Simulation summary

- La₂Pd₃Zn [Fmmm, orthorhombic]: DFT-r2SCAN formation energy -0.77 eV/atom
- BaAu₂Zn₃ [C2/m, monoclinic]: DFT-r2SCAN formation energy -0.45 eV/atom